DFT results

Hf3S5Te, 2D sheet, biaxially strained in plane by +6% by PBE -> average nearest-neighbor distance 2.638 Å, vertical distance between the top and bottom atoms 3.115 Å, shortest S–neighbor distance in the first coordination shell 2.596 Å, maximum first-shell bond length around sulfur 2.610 Å
Cd3PAs (space group Pmm2, orthorhombic), keeping the Cd3PSb lattice by PBE -> density of states within about 0.2 eV of the Fermi energy 0.160 states/eV per atom
SnGe2SiO8 (space group Pm, monoclinic) by PBEsol -> heat of formation -1.97 eV per atom
Sc3In2N5 (space group I4/mmm, tetragonal), +0.5% (001) biaxial strain by PBE -> lattice strain Δd/d_0 of the (001) planes -0.404 %
La2Ti2O7 (space group Cmc21, orthorhombic), -1.5% (010) biaxial strain by HSEsol -> calculated minimum direct band gap 4.442 eV; vs observed: unstrained La2Ti2O7 (monoclinic perovskite, P21): band gap = 3.8 eV
TiSi3O8 (space group C2) by HSE06 -> calculated VBM–CBM gap 6.29 eV
Pb2CuCdO4 (space group P4/mmm), at 1.5 GPa by PBE -> volume change -2.163 %
KBaZrNbO6 (space group F-43m) by rSCAN (remark: doubtful: it includes the strain energy of another functional's geometry) -> heat of formation -3.21 eV per atom
WNbS2Se2 (space group P3m1), +3% biaxial strain in the (0001) plane by optB88-vdW -> density of states within about 0.2 eV of the Fermi energy 0.513 states/eV per atom
SnSi3Ge4 (space group P-43m, cubic) by PBEsol (remark: without LO-TO splitting) -> highest phonon wavenumber at q = 0 (without LO–TO splitting) 386 cm⁻¹
SrCa4S5 (space group R-3m, rhombohedral) by PBEsol -> mass per unit volume 2.917 g cm⁻³, average nearest-neighbor distance 2.843 Å, length of lattice vector a 4.035 Å, c lattice constant 49.45 Å, average nearest-neighbor distance at the 6-coordinate Ca site 2.833 Å
MoS2, 2D sheet, uniaxial ΔL/L_0 = +0.8% along the in-plane direction orthogonal to a shortest lattice vector by REBO (force field) (remark: without LO-TO splitting) -> highest phonon wavenumber at q = 0 (without LO–TO splitting) 502 cm⁻¹
PbSi5N8 (space group I-4, tetragonal) by GFN1-xTB (tight binding) -> orientationally averaged effective hole mass (harmonic average) 1.681 m0, G_VRH 82.38 GPa, Young's modulus (Voigt–Reuss–Hill average) 214.2 GPa, C11 260.8 GPa, C12 145.2 GPa
W4S5Se3 (space group P3m1), -1% biaxial strain in the (0001) plane by HSE06@PBE -> calculated VBM–CBM gap 1.13 eV
NbMoN2 (space group P-3m1, trigonal), +2% (10-10) biaxial strain by PBE -> density of states within about 0.2 eV of the Fermi energy 0.405 states/eV per atom, avg. Fermi velocity v_F 5.799 10⁵ m/s
Ag2VNbO6 (space group Fm-3m) by rSCAN -> heat of formation -1.82 eV per atom